First-principles data

| compound | case | functional | remark | lower limit of log10 of the uptake rate on Cu(111) over that on HfO2 (150 °C) | lower limit of log10 of the uptake rate on Cu(111) over that on HfO2 (250 °C) | lower limit of log10 of the uptake rate on Cu(111) over that on HfO2 (350 °C) | upper limit of log10 of the uptake rate on Cu(111) over that on HfO2 (150 °C) | upper limit of log10 of the uptake rate on Cu(111) over that on HfO2 (250 °C) | upper limit of log10 of the uptake rate on Cu(111) over that on HfO2 (350 °C) |
|---|---|---|---|---|---|---|---|---|---|
| bare Cu(111) vs. a-HfO₂ (6.7 OH/nm²) | initial uptake of tetrakis(tert-butoxo)hafnium after the inhibitor acetylacetone (enol) (100 Pa; a full layer wherever it stays), precursor gas at 10 Pa | transition-state theory on optB88-vdW//r2SCAN+rVV10 (no better than guessing on published processes) | r2SCAN+rVV10 missed its lab check on sticking probabilities; first steps on ideal surfaces, not a film's selectivity; one patch of a glass that a learned potential made; the limits are for a further step that takes 1 s or no time; this approach missed its lab check on selectivity; uptake on Cu(111) may be too high; uptake on HfO2 may be too low | 37.2 | 28.8 | 23.0 | 47.4 | 40.1 | 34.3 |